compound & system & method & result \\
\hline
TS1 for W-O bond breaking between WO$_2$(OH) and OWO$_2$OH in a WO$_3$ cluster model, by aqueous H$_2$O$_2$ with its O-O bond kept & 3 further explicit waters, etchant at 1 mol/L, a path on which the metal first binds the new group; at this point: W-O forms & ωB97M-V/SMD//B3LYP-D4 & Wiberg bond order between the central W and the leaving O 0.86; WBI of the forming W–O bond 0.04 \\
the intermediate in the aqueous cleavage of the W-O bond of WO2(OH)-OWO2OH (a cluster model of WO3) by HF & 4 further explicit waters, etchant at 1 mol/L, a path on which the metal first binds the new group; at this point: with the bond whole and a new group other than water on the metal & ωB97M-V/SMD//B3LYP-D4 & Wiberg bond order between the central W and the leaving O 0.85; net atomic charge of the tungsten centre from intrinsic atomic orbitals 2.10 e; IAO atomic charge on the departing O atom -0.83 e; WBI(W–F, new bond) 0.57 \\
TS3 structure on the aqueous-phase pathway for W–O scission of WO$_2$(OH)-OWO$_2$OH (a molecular model of WO$_3$) by the HF$_2$⁻ anion & 6 further explicit waters, etchant at 1 mol/L, a path on which the metal first binds the new group; at this point: W-O breaks & ωB97M-V/SMD//B3LYP-D4 & Wiberg bond order between the central W and the leaving O 0.04; net atomic charge of the tungsten centre from intrinsic atomic orbitals 2.14 e; IAO atomic charge on the departing O atom -0.75 e \\
second intermediate of the WO$_2$(OH)–OWO$_2$OH cluster (modelling WO$_3$) during aqueous cleavage of its W–O bond by HF$_2$⁻ with NH$_4$⁺ & 3 further explicit waters, etchant at 1 mol/L, its parts already together, a path on which the metal first binds the new group; at this point: with the bond whole and a new group other than water on the metal & ωB97M-V/SMD//B3LYP-D4 & Wiberg bond order between the central W and the leaving O 0.81 \\